First-principles data

1. polar Pca2_1 ZrO2(111) slab between the (0001) faces of two ruthenium electrodes shorted together, 6 cation planes thick, hcp Ru strained to fit the film, abrupt single-domain model, polarization counted from cubic fluorite, with 1/2 O removed for each outermost cation at its top interface, polarized toward the top interface, planes counted from the interface that the polarization points away from: r2SCAN+rVV10 (remark: not checked against measurements) density of states at the Fermi level in cation plane 1 0.097 per eV per cation, density of states at the Fermi level in cation plane 2 0.0053 per eV per cation, density of states at the Fermi level in cation plane 3 0.00034 per eV per cation, density of states at the Fermi level in cation plane 4 0.00039 per eV per cation, density of states at the Fermi level in cation plane 5 0.0086 per eV per cation, density of states at the Fermi level in cation plane 6 0.17 per eV per cation
2. a shorted capacitor of wurtzite Ga0.67Sc0.33N (0001) between Mo(110) electrodes, 8 cation planes thick, ordered alloy with zigzag chains of the rarer cation, bcc Mo strained to fit the film, single domain, planes counted from the interface that the polarization points away from: r2SCAN+rVV10 (remark: not checked against measurements; the electrode is strained by up to 5.2%; an interface reacted) density of states at the Fermi level in cation plane 1 0.074 per eV per cation, density of states at the Fermi level in cation plane 2 0.0072 per eV per cation, density of states at the Fermi level in cation plane 3 0.00090 per eV per cation, density of states at the Fermi level in cation plane 4 0.00018 per eV per cation, density of states at the Fermi level in cation plane 5 0.00047 per eV per cation, density of states at the Fermi level in cation plane 6 0.0037 per eV per cation
3. a shorted capacitor of polar (Pca21) Hf0.5Zr0.5O2 (001) between Ta-ended TaN(111) electrodes, 8 cation planes thick, ordered alloy, rock-salt TaN strained to fit the film, abrupt single-domain model, polarization counted from cubic fluorite, with 1/2 O added for each outermost cation at its top interface, polarized away from the top interface, planes counted from the interface that the polarization points away from: r2SCAN+rVV10 (remark: not checked against measurements; an electrode reconstructed) density of states at the Fermi level in cation plane 1 0.077 per eV per cation, density of states at the Fermi level in cation plane 2 0.0061 per eV per cation, density of states at the Fermi level in cation plane 3 0.00038 per eV per cation, density of states at the Fermi level in cation plane 4 3.7e-05 per eV per cation, density of states at the Fermi level in cation plane 5 5.1e-05 per eV per cation, density of states at the Fermi level in cation plane 6 0.00070 per eV per cation
4. polar Pca2_1 ZrO2(001) slab between the (110) faces of two chromium electrodes shorted together, 8 metal-cation planes, bcc Cr coherently strained to the film, abrupt and single-domain, polarization relative to the cubic fluorite phase, counting from the interface the polarization points away from: r2SCAN+rVV10 (remark: not checked against measurements) density of states at the Fermi level in cation plane 1 0.11 per eV per cation, density of states at the Fermi level in cation plane 2 0.0075 per eV per cation, density of states at the Fermi level in cation plane 3 0.00043 per eV per cation, density of states at the Fermi level in cation plane 4 4.6e-05 per eV per cation, density of states at the Fermi level in cation plane 5 8.3e-05 per eV per cation, density of states at the Fermi level in cation plane 6 0.0011 per eV per cation
5. a shorted capacitor of wurtzite Zn0.67Mg0.33O (0001) between Ru(0001) electrodes, 8 cation planes thick, ordered alloy with zigzag chains of the rarer cation, hcp Ru strained to fit the film, abrupt single-domain model, planes counted from the interface that the polarization points away from: r2SCAN+rVV10 (remark: not checked against measurements) density of states at the Fermi level in cation plane 1 0.017 per eV per cation, density of states at the Fermi level in cation plane 2 0.0016 per eV per cation, density of states at the Fermi level in cation plane 3 0.00042 per eV per cation, density of states at the Fermi level in cation plane 4 0.00014 per eV per cation, density of states at the Fermi level in cation plane 5 9.4e-05 per eV per cation, density of states at the Fermi level in cation plane 6 0.00039 per eV per cation
6. tetragonal PbZr0.5Ti0.5O3(001) thin film (space group P4mm) with copper (001) top and bottom electrodes shorted together, 16 cation planes thick, ending in (Zr,Ti)O2 below and PbO above, ordered alloy, fcc Cu strained to fit the film, single domain, polarized away from the top interface, planes counted from the interface that the polarization points away from: r2SCAN+rVV10 (remark: not checked against measurements; an interface reacted) density of states at the Fermi level in cation plane 1 0.051 per eV per cation, density of states at the Fermi level in cation plane 2 0.018 per eV per cation, density of states at the Fermi level in cation plane 3 0.0016 per eV per cation, density of states at the Fermi level in cation plane 4 0.00052 per eV per cation, density of states at the Fermi level in cation plane 5 7.1e-05 per eV per cation, density of states at the Fermi level in cation plane 6 2e-05 per eV per cation
7. zero-bias junction of FE Hf0.5Zr0.5O2(001) (Pca2_1) with N-terminated TiN(111) on both sides, 8 cation planes thick, ordered alloy, rock-salt TiN strained to fit the film, abrupt single-domain model, polarization counted from cubic fluorite, with 1/2 O added and 1/2 H added for each outermost cation at its top interface, polarized toward the top interface, planes counted from the interface that the polarization points away from: r2SCAN+rVV10 (remark: not checked against measurements; an electrode reconstructed) density of states at the Fermi level in cation plane 1 0.00030 per eV per cation, density of states at the Fermi level in cation plane 2 1.7e-05 per eV per cation, density of states at the Fermi level in cation plane 3 1.2e-06 per eV per cation, density of states at the Fermi level in cation plane 4 1.1e-07 per eV per cation, density of states at the Fermi level in cation plane 5 2.7e-07 per eV per cation, density of states at the Fermi level in cation plane 6 2.9e-06 per eV per cation